ωB97M-V/SMD//B3LYP-D4 with no outer waters predicts that [RuF5(H2O)]2− in water (octahedral, S = 1/2) has a minimum Ru–F Wiberg bond order of 0.37, a maximum Ru–F Wiberg bond index of 0.41 and a Ru–OH2 Wiberg bond index of 0.26.

ωB97M-V/SMD//B3LYP-D4 with no outer waters gives aqueous-phase [RuF5(H2O)]− (triplet state, octahedral geometry) a minimum Ru–F Wiberg bond order of 0.47, a maximum Ru–F Wiberg bond index of 0.59 and a Ru–OH2 Wiberg bond index of 0.33.